{"compound": "ScIn3Al2N6", "space_group": "Cm", "method": "rSCAN", "remark": "doubtful: it includes the strain energy of another functional's geometry", "E_f [eV atom⁻¹]": -0.83}